Computed values

| Crystal | Symmetry | Case | Theory | Remark | Result |
|---|---|---|---|---|---|
| SnNiAuIn | P3m1 | neutral antisite indium on the nickel sublattice (next to 2 Au, 3 In and 3 Sn), 36-atom supercell | r2SCAN meta-GGA | - | N(E) within ~0.4 eV of E_F 0.414 states/eV per atom |
| ZnWF6 | R-3 | neutral Zn vacancy, 32-atom cell | DFT (PBEsol) | - | N(E) within ~0.4 eV of E_F 0.939 states/eV per atom |
| Bi2Sn2Ca | Cmcm | neutral bismuth monovacancy (next to 4 Bi, 4 Ca and 4 Sn), 30-atom supercell | r2SCAN meta-GGA | - | N(E) within ~0.4 eV of E_F 0.450 states/eV per atom |
| L12 InPt3 | Pm-3m | substitutional yttrium impurity at the indium site, 1/8 substitution | DFT (PBEsol) | - | N(E) within ~0.4 eV of E_F 0.676 states/eV per atom |
| Pt7Ge | Fm-3m | - | rMS-RPBEl | - | N(E) within ~0.4 eV of E_F 0.929 states/eV per atom |
| D022 NbAl3 | I4/mmm | - | HSE06 hybrid DFT | - | N(E) within ~0.4 eV of E_F 0.107 states/eV per atom |
| InLa2SrN | P4/mmm | neutral antisite lanthanum on the strontium sublattice, 30-atom supercell | r2SCAN+D3(BJ)-ATM | - | N(E) within ~0.4 eV of E_F 0.475 states/eV per atom |
| Al2ZnCu3 | Imma | neutral antisite aluminum on the zinc sublattice, 24-atom supercell | HSE03 | - | N(E) within ~0.4 eV of E_F 0.166 states/eV per atom |
| Ru3NbTaTi | P4mm | neutral antisite tantalum on the titanium sublattice, 24-atom supercell | TM | - | N(E) within ~0.4 eV of E_F 0.735 states/eV per atom |
| PtHfSe2Te2 | P-3m1 | - | DFT-LDA | - | N(E) within ~0.4 eV of E_F 0.224 states/eV per atom |
| SnSi7 | P21/m | - | optB88-vdW | - | N(E) within ~0.4 eV of E_F 0.125 states/eV per atom |
| Zr3MoSi2 | Pmc21 | neutral Si vacancy (9-fold site), 24-atom cell | r2SCAN meta-GGA | - | N(E) within ~0.4 eV of E_F 0.770 states/eV per atom |
| ordered MgW0.5Mo0.5O3 | R3 | substitutional chlorine impurity at the oxygen site (site 2 of 2), 1/24 substitution | DFT (PBEsol) | - | N(E) within ~0.4 eV of E_F 0.339 states/eV per atom; spin polarization P close to the Fermi level -14.91 %; total spin moment per cell 6.94 μB; maximum spin magnetic moment on a single atom 1.450 μB |
| B13C2 | R-3m | N substituting for B (next to 5 B and 1 C), 1 in 52 | HSE06 hybrid DFT | - | N(E) within ~0.4 eV of E_F 0.120 states/eV per atom |
| Ni2VTiSi2Ge2 | Fmmm | - | r2SCAN+rVV10 | - | N(E) within ~0.4 eV of E_F 0.577 states/eV per atom |
| Mg4Pt5Al | P4/mmm | neutral Pt-on-Mg antisite (site 1 of 2), 40-atom cell | BEEF-vdW | - | N(E) within ~0.4 eV of E_F 0.296 states/eV per atom |
| ZrV6Sn4 | C2/m | neutral V-on-Sn antisite (10-fold site), 33-atom cell | SCAN+rVV10 | - | N(E) within ~0.4 eV of E_F 0.674 states/eV per atom |
| Sn2Si2CGe3 | Cmm2 | - | HISS | - | N(E) within ~0.4 eV of E_F 0.005 states/eV per atom |
| anti-CdI2-type Ti2O | P-3m1 | N substituting for O, 1 in 9 | HSE06 hybrid DFT | - | N(E) within ~0.4 eV of E_F 0.237 states/eV per atom |
| Sn3Mg4Ba2Sb | P-4m2 | - | optB88-vdW | doubtful | N(E) within ~0.4 eV of E_F 0.244 states/eV per atom |
| ordered Ge1.5Si5.5C | P1 | substitutional phosphorus impurity at the carbon site (next to 4 Si), 1/4 substitution | BEEF-vdW | - | N(E) within ~0.4 eV of E_F 0.129 states/eV per atom |
| Nb3S4 | P63/m | - | DFT (PBEsol) | - | N(E) within ~0.4 eV of E_F 0.402 states/eV per atom |
| Ti7C3N4 | R-3m | - | r2SCAN+D3(BJ) | - | N(E) within ~0.4 eV of E_F 0.314 states/eV per atom |
| Bi2Rh3S2 | I213 | substitutional bromine impurity at the sulfur site, 1/8 substitution | HSE12s | doubtful: the cells may differ in a second way, such as a distortion that only some of them made, so their differences needn't come from the stated change | N(E) within ~0.4 eV of E_F 0.329 states/eV per atom |
| half-Heusler NiTmSb | - | - | r2SCAN meta-GGA | - | N(E) within ~0.4 eV of E_F 1.687 states/eV per atom; spin polarization P close to the Fermi level -84.45 %; maximum spin magnetic moment on a single atom 1.652 μB |
| NbTiCN | I41md | substitutional molybdenum impurity at the niobium site, 1/8 substitution | r2SCAN+SOC | - | N(E) within ~0.4 eV of E_F 0.354 states/eV per atom |
| Ni3RuTi4 | P4/mmm | substitutional molybdenum impurity at the ruthenium site, 1/4 substitution | HSE06 hybrid DFT | - | N(E) within ~0.4 eV of E_F 0.810 states/eV per atom |
| PdIr9W2 | P4/mmm | neutral palladium monovacancy, 48-atom supercell | HSE06 hybrid DFT | - | N(E) within ~0.4 eV of E_F 0.462 states/eV per atom |
| VTi6Sb2 | P-62m | neutral antimony monovacancy, 27-atom supercell | r2SCAN+D3(BJ) | - | N(E) within ~0.4 eV of E_F 1.020 states/eV per atom |
| Al12Ru | Im-3 | - | DFT-LDA | - | N(E) within ~0.4 eV of E_F 0.279 states/eV per atom |
| Ga3PtSr | C2/c | substitutional lithium impurity at the gallium site (5-fold site), 1/18 substitution | DFT-LDA | - | N(E) within ~0.4 eV of E_F 0.371 states/eV per atom |
| InPd2Ni2Gd | Imm2 | - | DFT (PBEsol) | - | N(E) within ~0.4 eV of E_F 0.682 states/eV per atom; spin polarization P close to the Fermi level -0.30 %; maximum spin magnetic moment on a single atom 6.967 μB |